compound & symmetry & functional & remark & formation energy from the elements [eV/atom] \\
\hline
Cu$_{6}$SnSb & Pmm2, No. 25 & r2SCAN meta-GGA & doubtful: it includes the strain energy of another functional's geometry & 0.06 \\
LiCuHBr & P3m1 & optB88-vdW & - & -0.46 \\